Computed values

* ZnFeLa3 [C2/m]: r2SCAN meta-GGA average Bader volume of La 29.7 Å3, average Bader volume of Fe 22.5 Å3, average Bader volume of Zn 30.3 Å3